* Ga1 Sb3 Se4 Te2 in Cm, atomically thin sheet, 1 ML: r2SCAN+D3(BJ) (remark: doubtful) conduction band minimum below the vacuum level 4.54 eV
* alpha-quartz GeO2 in P3121, (0001) surface, 7.7 Å film: DFT (r2SCAN) conduction band minimum below the vacuum level 5.52 eV
* Bi1 Sb1 Se3, neutral vacancy on the selenium sublattice (VSe) (next to 3 Bi and 3 Sb) in a sheet, 35 atoms/cell: WC (remark: doubtful) conduction band minimum below the vacuum level 4.75 eV
* 2H epsilon-gallium selenide, atomically thin sheet, 1 ML: PBE+D3(BJ) conduction band minimum below the vacuum level 3.80 eV; vs measured: GaSe (phase not stated): electron affinity 3.35 eV
* stishovite (silica) in P42/mnm, (001) surface plane, film thickness 6.7 Å: DFT (PBE) conduction band minimum below the vacuum level 4.64 eV; vs measured: SiO2 (phase not stated): electron affinity 0.9 eV
* Pt3 S5 Se1 in R3, atomically thin sheet, N = 2 layers: PBE+D3(BJ) (remark: doubtful) conduction band minimum below the vacuum level 4.96 eV
* Sc2Te3 (scandium(III) telluride) in R-3m, atomically thin sheet, N = 2 layers: PBE+D2 conduction band minimum below the vacuum level 4.84 eV
* zinc blende cadmium telluride(110) slab, film thickness 6.9 Å: HSE06@PBE conduction band minimum below the vacuum level 3.43 eV; vs measured: CdTe (zinc blende, F-43m): electron affinity 4.3 eV